ScGaN2 (Cm)
functional: PBEsol
computed minimum vertical band gap: 1.811 eV

zinc blende AlSb, +1.6% biaxial strain in the (110) plane
functional: N12-SX
computed minimum vertical band gap: 2.071 eV
measured: unstrained AlSb (F-43m): smallest direct gap 2.27 eV (300 K)

Fr2GeCl4 (I4/mmm)
functional: HISS
computed minimum vertical band gap: 2.610 eV
harmonic mean of the directional hole effective masses: 0.251 mₑ
Voigt–Reuss–Hill shear modulus: 8.66 GPa
Hill-averaged Young's modulus: 22.59 GPa
elastic stiffness constant C11: 41.49 GPa
elastic stiffness constant C12: 8.74 GPa

chalcopyrite AgAlS2 (I-42d)
functional: TPSSh
computed minimum vertical band gap: 2.860 eV
measured: band gap 3.13 eV (chalcopyrite)

c-Zr3N4, -2% biaxial strain in the (001) plane
functional: PBEsol
computed minimum vertical band gap: 0.693 eV
measured: unstrained Zr3N4 (cubic (c-Zr3N4), I-43d): band gap 1.6 eV

CsICl6 (R-3m)
functional: HSE06
computed minimum vertical band gap: 2.905 eV

Sc3BiSeTe5 (Cm), -2% biaxial strain in the (100) plane
functional: HSE06
computed minimum vertical band gap: 1.254 eV

LaLuNb2O8 (Cm), -2% biaxial strain in the (001) plane
functional: HSE06
computed minimum vertical band gap: 4.649 eV

SrAg2SiS4 (I222)
functional: HSE06
computed minimum vertical band gap: 2.141 eV

Pb4Cd2S3Se3 (C2/m), +1.5% uniaxial strain along [010]
functional: GW (G0W0 from r2SCAN)
computed minimum vertical band gap: 1.136 eV

CdZn2Se2Te (P3m1)
functional: HSE12s
computed minimum vertical band gap: 0.837 eV

Ruddlesden-Popper K3Zn2F7, +2.4% biaxial strain in the (100) plane, other dimensions held
functional: SCAN+rVV10
computed minimum vertical band gap: 5.977 eV

ScInN2 (R3m), +0.75% uniaxial strain along [0001]
functional: TASK
computed minimum vertical band gap: 2.174 eV

AgCl (P6_3/mmc)
functional: HISS
computed minimum vertical band gap: 3.671 eV
measured: AgCl (phase not stated): smallest direct gap 5.46 eV (4.2 K, exciton peak plus binding energy, optical absorption)

As4Se4Br3Cl (Cm), on the lattice of Sb4Se4Br3Cl
functional: rVV10
computed minimum vertical band gap: 0.905 eV

LuLi2GaS4 (I-4)
functional: PBEsol+D3(BJ)
computed minimum vertical band gap: 3.122 eV

Cs2SCl4IBr (I4mm)
functional: HSE06
computed minimum vertical band gap: 2.653 eV

Ag2ZnO4 (I4_1/a), on the lattice of Ag2CdO4
functional: HSE06
computed minimum vertical band gap: 2.157 eV

BiIn3Se6 (Pm)
functional: HSE06+D3(BJ)
computed minimum vertical band gap: 1.622 eV

IrPSe (Pmn21), on the lattice of IrPTe
functional: HSEsol
computed minimum vertical band gap: 2.054 eV

Rb2ZnGeSe4 (I-42m), -2% biaxial strain in the (100) plane
functional: DD-RSH-CAM
computed minimum vertical band gap: 3.722 eV

fluorite-type SrCl2, +1.2% biaxial strain in the (111) plane
functional: HSE03
computed minimum vertical band gap: 6.575 eV
measured: unstrained SrCl2 (Fm-3m): band gap 7.5 eV

ZrTi2Se6 (R-3), +1.5% biaxial strain in the (0001) plane
functional: HSE06+D3(BJ)
remark: doubtful: the gap is so narrow that the bands may be crossed or inverted
computed minimum vertical band gap: 0.724 eV

Cu2GaBS4 (I-4)
functional: HSE06
computed minimum vertical band gap: 3.098 eV